First-principles data

At the r2SCAN+rVV10 level, pseudomorphic Au on Ir(100) (1 monolayer) shows an electronic work function (EWF) of 5.32 eV, a closest film–substrate contact to Ir, first film layer of 2.87 Å, a Bader charge q per atom, first atomic layer of -0.08 e, an absolute value of the Hirshfeld-projected spin moment per atom, top layer of 0.00 μB and a surface-layer d-band centre with respect to the Fermi level of -3.79 eV.
At the DD-PBE0 level, vacant O site in low-density amorphous InGaZnO4 (mass density 4.75 g/cm³) (168-atom sample no. 3) (remark: a learned potential made the glass; not checked against measurements) shows a long-range migration enthalpy Em from the ground-state site, q = +2 of 1.62 eV.
According to rev-vdW-DF2//r2SCAN+rVV10, the reaction O-H* + HfCp(NMe2)3 → O-Hf(C5H5)(NMe2)2* + HNMe2 (HfCp(NMe2)3 = (cyclopentadienyl)tris(dimethylamido)hafnium) at a full inhibitor layer of acetic acid (bound by AcOH + OH* → C2H3O2* + H2O; 6.7 per nm²), less one molecule per cell, on a-HfO2 slab with 6.7 surface OH per nm² (1.19 nm² cell) (remark: not checked against measurements; a surface atom is drawn up, over an unknown barrier; one patch of a glass that a learned potential made; other bonds change too) has a reaction energy with the products still adsorbed, referenced to the separated reactants of -0.61 eV.
According to PBE0-D3(BJ)/SMD//B3LYP-D4, the aqueous oxidation of the Ge-Ge bond of GeF3-GeH3 (a cluster model of germanium) by HO2⁻ (3 further explicit waters, etchant at 1 mol/L, multistep oxidation) (remark: this method missed its lab check; the change with temperature is unreliable; ωB97M-V's barriers for Ge and SiGe are far above those from measured etch rates) has a log10 of the reaction rate per bond in 1/s from the Eyring equation at 80 °C with 1 M etchant of 0.3.
At the PBEsol + Boltzmann transport with a constant relaxation time level, SrOs2P2 (space group I4/mmm) (r2SCAN structure) (remark: the same calculation in r2SCAN missed its lab check on Hall coefficients for a constant mean free path) shows a weak-field ordinary Hall coefficient at 295 K with the magnetic field along the a axis of 3.41 ×10⁻¹⁰ m³/C, a 295 K low-field ordinary Hall coefficient (B along c, electrons negative, holes positive) of -7.17 ×10⁻¹⁰ m³/C and an ordinary Hall coefficient R0 in the weak-field limit at 295 K, averaged over directions (negative for electron-like carriers) of -0.116 ×10⁻¹⁰ m³/C.
At the r2SCAN on r2SCAN+rVV10 geometries level, Y in place of Hf paired with a vacancy of O at the 180° domain wall on (100) in polar orthorhombic (Pca21) HfO2 (with the tetragonal pattern reversed and the polar layers in register, charge +1, defect at (0, 0, 0) and (-0.25, -0.25, 0.25) of the non-polar parent's cell, 3-fold O site, one defect per 51 Å² of wall) (remark: not checked against measurements; the wall slides freely from some places; the wall is held partway through a step, so it depends on the defects' spacing; uncorrected for its images' field, which can attract the wall) shows a binding energy of the defect to the domain wall, positive for attraction of 1.173 eV.
According to r2SCAN, an O atom (bonded to 2 In and 1 Ga; 3.37 Å from the defect) at an O vacancy (charge +2; the missing O was bonded to 1 In and 2 Ga; nearest metals In at 1.8 Å, Ga at 1.9 Å, Ga at 2.2 Å, Ga at 3.5 Å and Zn at 3.7 Å) in amorphous In-Ga-Zn-O (In:Ga:Zn = 1:2:1) (remark: such values missed their lab check; a learned potential made the glass; includes a lasting rearrangement of the glass) has a NQCC C_Q for ¹⁷O of 4.95 MHz and a ηQ of 0.72.
At the HSE06-D3(BJ)//r2SCAN+rVV10 with a CCSD(T) cluster correction level, the etch step (*Si)Ge(OH)3 + HF(g) → *SiH + GeF(OH)3(g) (HF breaking the last Ge-Si back bond) on Si(111) surface with each topmost Si atom bonded to one H atom (1.15 nm² cell) (remark: r2SCAN+rVV10 missed its lab check on barriers) shows an activation energy from the adsorbed state of 2.32 eV, a relative TS energy (separated reactants = 0) of 1.83 eV and a reverse activation energy relative to the adsorbed products of 2.09 eV.
According to PBEsol, the (553) facet of NiSi2 (fluorite structure, unreconstructed, terrace ending in a whole Si-Ni-Si layer, vicinal to (111), lowest-energy edge termination in PBEsol at midway chemical potentials, whose least coordinated atom is Ni with 6 neighbours, stoichiometric) (remark: not checked against measurements) has an E_vac − EF of 4.67 eV.
According to ωB97M-V/SMD//B3LYP-D4, the wet-etch reaction in which aqueous F⁻ breaks the Si-Si bond of silicon modeled as a SiH2F-SiH3 cluster (3 further explicit waters, etchant at 1 mol/L, associative path) (remark: this method missed its lab check) has an electronic energy ΔE of the product complex referenced to the free reactants of -170.5 kJ/mol.
According to PBEsol, pseudomorphic Hf/ML-WSe2, where ML denotes a single layer of WSe2 (remark: the same calculation in r2SCAN+rVV10 missed its lab check on wetting) has an energy change per atom on transferring metal from its unstrained bulk to monolayer 1 (negative when it wets) of 1.68 eV, a per-atom energy of added monolayer 2 with the unstrained bulk metal as zero of -0.40 eV, a per-atom energy of added monolayer 3 with the unstrained bulk metal as zero of 0.12 eV, a Δγ for the first monolayer, bulk-metal reference of 2.91 J/m2 and an adsorption energy per atom of the first monolayer, free-atom reference (positive = exothermic) of 5.38 eV.
At the r2SCAN+rVV10 level, the etch step *ZrF2 + *O + HF(g) → *ZrF2-F + *O-H (HF splitting its H-F bond; once the site has reacted with 2 HF) on unmodified (-111) face of monoclinic-phase ZrO2 (1.33 nm² cell) shows a zero-point vibrational energy correction to the adsorption energy before reaction of 0.07 eV.